Calculated properties

As1 Ga1, gallium-on-arsenic antisite (Ga_{As}), net spin 1 μB at charge -1 and 0 μB at charge -2
functional: HSE06 hybrid DFT
transition level above valence band (-1/-2): 0.75 eV
transition level below conduction band (-1/-2): 0.60 eV

Hf1 O4 Zr1 (space group P-1), strontium substitutional on hafnium (Sr_{Hf}), an ordered alloy
functional: DD-RSH-CAM
transition level above valence band (+1/0): 1.43 eV
transition level below conduction band (+1/0): 5.10 eV
transition level above valence band (0/-2): 1.98 eV
transition level below conduction band (0/-2): 4.55 eV

α-Ga2O3 (space group R-3c), vanadium substitutional on gallium
functional: r2SCAN with HSE06 band edges
remark: less sure for a partly filled d or f shell; the host's gap may be too narrow; this method missed its lab check
transition level above valence band (+2/+1): 2.25 eV
transition level below conduction band (+2/+1): 2.38 eV
transition level above valence band (+1/0): 3.00 eV
transition level below conduction band (+1/0): 1.64 eV

Ga1 N1, lithium–hydrogen defect pair (Li_{Ga}–H_{i}), in its lowest form at each charge
functional: HSE06 hybrid DFT
remark: not checked against measurements
transition level above valence band (+1/0): 0.11 eV
pressure coefficient of the transition level's height above the valence band (+1/0): -9 meV/GPa
pressure coefficient of the transition level's depth below the conduction band (+1/0): 47 meV/GPa

added In atom in a-CaMgSi2O6, mean over cells' lowest sites
functional: r2SCAN meta-GGA
remark: not checked against measurements; a learned potential made the glass
transition level above valence band (+3/+1): 2.07 eV
transition level above valence band (+1/0): 4.10 eV

theta-Al2O3, nitrogen–hydrogen defect pair (N_{O}–H_{i}), in its lowest form at each charge
functional: DD-r2SCAN
remark: the pair may not be bound; its two charges lie on unlike sites or axes; not checked against measurements
transition level above valence band (+2/0): 1.75 eV
pressure coefficient of the transition level's height above the valence band (+2/0): -9 meV/GPa
pressure coefficient of the transition level's depth below the conduction band (+2/0): 54 meV/GPa

sphalerite (ZnS), phosphorus substitutional on sulfur (P_{S}), net spin 0 μB at charge +1 and 1 μB at charge 0
functional: HSE06 hybrid DFT
transition level above valence band (+1/0): 0.52 eV
transition level below conduction band (+1/0): 2.85 eV

O6 Pb2 Ti1 Zr1 (space group R3m), palladium interstitial defect (Pd_{i})
functional: HSE06 hybrid DFT
remark: a lower state may be missing; less sure for a partly filled d or f shell; the host's gap is unsure; this method missed its lab check
transition level above valence band (+2/+1): 2.14 eV
transition level below conduction band (+2/+1): 1.77 eV
transition level above valence band (+1/0): 2.56 eV
transition level below conduction band (+1/0): 1.36 eV

freestanding 2H-phase WSe2 monolayer with one Se atom replaced by F under 2% in-plane biaxial compression
functional: r2SCAN+rVV10
remark: such values missed their lab check
transition level above valence band (+1/0): 0.88 eV
transition level below conduction band (+1/0): 0.89 eV
transition level relative to the vacuum level (+1/0): -4.38 eV
transition level above valence band (0/-1): 1.59 eV
transition level below conduction band (0/-1): 0.17 eV
transition level relative to the vacuum level (0/-1): -3.67 eV

zinc-blende ZnSe (space group F-43m), Pb on Zn's site, in its lowest form at each charge
functional: DD-r2SCAN
remark: not checked against measurements
transition level above valence band (+2/+1): 0.51 eV
pressure coefficient of the transition level's height above the valence band (+2/+1): -1 meV/GPa
pressure coefficient of the transition level's depth below the conduction band (+2/+1): 71 meV/GPa

rhombohedral Bi2Se3 (space group R-3m), interstitial Au
functional: HSE06 hybrid DFT
remark: a lower state may be missing; spin-orbit coupling matters here, and is left out; less sure for a partly filled d or f shell; a charge may not be stable; this method missed its lab check
transition level above valence band (+3/+1): 0.08 eV
transition level below conduction band (+3/+1): 0.75 eV

MgZn3Se4 (space group P-43m), interstitial N, an ordered alloy
functional: HSE06 hybrid DFT
remark: a lower state may be missing; the host's gap may be too narrow; this method missed its lab check
transition level above valence band (+1/0): 0.73 eV
transition level below conduction band (+1/0): 1.90 eV
transition level above valence band (0/-1): 1.78 eV
transition level below conduction band (0/-1): 0.86 eV